Calculated properties

HSE06 run on 4H-SiC (space group #186), defect pair of an interstitial N atom and an interstitial N atom, 4H polytype, charge +1, spin 1/2, about C1 symmetry, nucleus: C with 2 N at 1.39 to 1.43 Å and 3 Si at 1.90 to 2.24 Å, 1.43 Å from the atom with the most spin (remark: this charge is never the stable one) finished: isotropic ¹³C hyperfine coupling constant = -11.0 MHz, anisotropic ¹³C HFC A_aniso (A∥ = A_iso + 2A_aniso) = 20.9 MHz, net spin within the atom's Voronoi cell = 0.160 electrons, s-projected spin magnetization within the atom's PAW sphere = 0.002 electrons, atomic p spin population ρ_p (PAW sphere) = 0.091 electrons
DD-PBE0 on HSE06 geometries run on cubic diamond (C), substitutional Cu atom, charge -2, spin 1/2, about Cs symmetry, nucleus: C with 4 C at 1.53 to 1.55 Å, 3.87 Å from the atom with the most spin, mean of 2 alike finished: isotropic ¹³C hyperfine coupling constant = 15.9 MHz, anisotropic ¹³C HFC A_aniso (A∥ = A_iso + 2A_aniso) = 1.63 MHz, net spin within the atom's Voronoi cell = 0.013 electrons
DD-PBE0 on HSE06 geometries run on alpha-Al2O3, defect pair of the Al vacancy and a C atom occupying an Al lattice site, charge +3, spin 5/2, about C1 symmetry, nucleus: C with 3 O at 1.28 to 1.29 Å, part of the defect, 6.48 Å from the atom with the most spin finished: isotropic ¹³C hyperfine coupling constant = 0.01 MHz, anisotropic ¹³C HFC A_aniso (A∥ = A_iso + 2A_aniso) = 0.21 MHz, net spin within the atom's Voronoi cell = 0.000 electrons
DD-PBE0 on HSE06 geometries run on α-quartz SiO2, defect pair of a Mg atom occupying a Si lattice site and a C atom occupying an O lattice site, charge 0, spin 1, about C1 symmetry, nucleus: C with 1 O at 1.35 Å and 1 Si at 1.84 Å, part of the defect and with the most spin (remark: the ground state is unsure) finished: isotropic ¹³C hyperfine coupling constant = 209 MHz, anisotropic ¹³C HFC A_aniso (A∥ = A_iso + 2A_aniso) = -39.6 MHz, net spin within the atom's Voronoi cell = 1.597 electrons
DD-PBE0 on HSE06 geometries run on diamond cubic Si (space group Fd-3m), interstitial C next to interstitial O, charge +1, spin 1/2, about Cs symmetry, nucleus: C with 3 Si at 1.79 to 1.82 Å, part of the defect and with the most spin (remark: sensitive to the k-mesh; rough, as it's sensitive to the k-mesh) finished: isotropic ¹³C hyperfine coupling constant = 35.1 MHz, anisotropic ¹³C HFC A_aniso (A∥ = A_iso + 2A_aniso) = 40.2 MHz
DD-PBE0 on HSE06 geometries run on MgO (space group #225), C atom occupying an O lattice site, charge -1, spin 1/2, about D3d symmetry, nucleus: C with 6 Mg at 2.11 Å, part of the defect and with the most spin finished: isotropic ¹³C hyperfine coupling constant = 12.8 MHz, anisotropic ¹³C HFC A_aniso (A∥ = A_iso + 2A_aniso) = 61.2 MHz, net spin within the atom's Voronoi cell = 0.704 electrons
DD-PBE0 on HSE06 geometries run on beta-Si3N4, defect pair of a C atom occupying a Si lattice site and a C atom occupying a N lattice site, charge +2, spin 1/2, on the N site with 3 Si at a mean 1.73 Å, about Cs symmetry, nucleus: C with 1 N at 1.44 Å, 1 C at 1.47 Å and 1 Si at 1.95 Å, part of the defect and with the most spin finished: isotropic ¹³C hyperfine coupling constant = 118 MHz, anisotropic ¹³C HFC A_aniso (A∥ = A_iso + 2A_aniso) = 79.0 MHz, net spin within the atom's Voronoi cell = 0.765 electrons
HSE06 run on w-AlN, interstitial C atom, charge 0, spin 1, about Cs symmetry, nucleus: C with 1 N at 1.31 Å and 3 Al at 1.91 to 2.27 Å, part of the defect and with the most spin (remark: the ground state is unsure) finished: isotropic ¹³C hyperfine coupling constant = 10.0 MHz, anisotropic ¹³C HFC A_aniso (A∥ = A_iso + 2A_aniso) = -20.4 MHz, net spin within the atom's Voronoi cell = 0.802 electrons, s-projected spin magnetization within the atom's PAW sphere = 0.017 electrons, atomic p spin population ρ_p (PAW sphere) = 0.418 electrons